Simulation summary

Calculations on the C(Al)–Ca(Al) pair in α-Al2O3 [R-3c, No. 167] (charge -1, spin 1/2, about C1 symmetry, nucleus: Al with 6 O at 1.83 to 1.97 Å, 2.7 Å from the atom with the most spin) with hybrid DFT (HSE06) (remark: the isotropic part lacks core polarization) yield a ²⁷Al principal hyperfine constant Aii (smallest in magnitude) of 29.9 MHz, an aluminum-27 A-tensor principal value ranked second by magnitude of 30.4 MHz and a largest-magnitude principal value of the ²⁷Al hyperfine tensor of 37.2 MHz.